H3OBr, neutral Va_H in a sheet, supercell size: 35 atoms / PBEsol (remark: doubtful) / VBM depth below vacuum: 7.35 eV
SnAs (space group R3m), sheet, 2 layers / HSE06+D3(BJ) / VBM depth below vacuum: 5.17 eV
hexagonal LiBaBi(11-20) slab (space group P63/mmc, hexagonal), 7.5 Å thick / mBEEF / VBM depth below vacuum: 3.45 eV
monoclinic Ga2Ti2O7(0 1 0) slab (space group P21/c, monoclinic), 9.8 Å thick / WC / VBM depth below vacuum: 7.09 eV
Yb2Si2O7, (110) slab, t ≈ 11 Å, outermost O atoms replaced with Se / HSE06 (remark: 4f levels left out) / VBM depth below vacuum: 7.31 eV
orthorhombic RbTlAu2I4(0 1 0) slab (space group I222, orthorhombic), 8.5 Å thick / PBEsol / VBM depth below vacuum: 5.55 eV
trigonal InAl3PAs3(11-20) slab (space group P3m1, trigonal), 8.1 Å thick / PBEsol / VBM depth below vacuum: 5.43 eV
TlHfS2F (space group P21/m), (100) surface, 15.0 Å film / r²SCAN / VBM depth below vacuum: 6.30 eV
Pt3NiO8, neutral Ni_Pt in a sheet, supercell size: 36 atoms / HSE06 / VBM depth below vacuum: 8.56 eV
monoclinic InGaAl2P2Sb2(0 1 0) slab (space group Cm, monoclinic), 8.3 Å thick / PBEsol+D3(BJ) / VBM depth below vacuum: 4.65 eV
tetragonal NaLaTiO4(1 0 0) slab (space group P4/nmm, tetragonal), 7.5 Å thick / r²SCAN+D3(BJ) / VBM depth below vacuum: 5.23 eV
GaSe (space group C2/m), sheet, 1 layer / r²SCAN+D3(BJ) / VBM depth below vacuum: 5.78 eV [measured: GaSe (phase not stated): ionisation energy 5.4 eV]